Calculated properties

Calculations on the complex formed by In replacing Hf and Al replacing Hf in baddeleyite-type HfO2 (charge -1, spin 1/2, about C1 symmetry, nucleus: Hf with 7 O at 2.07 to 2.21 Å, 3.13 Å from the atom with the most spin) with DD-PBE0 on HSE06 geometries (remark: this charge is never the stable one; the isotropic part lacks core polarization) yield an isotropic component of the ¹⁷⁷Hf hyperfine tensor of -7.51 MHz and a dipolar ¹⁷⁷Hf hyperfine coupling constant T (A∥ = a_iso + 2T) of -0.31 MHz.